Q: What does PET-MAD-S 1.6 (machine-learned potential) give for the RaAgSF (100) surface (P4/nmm) (4.3 Å film)?
A: The surface energy γ is 0.56 J/m^2.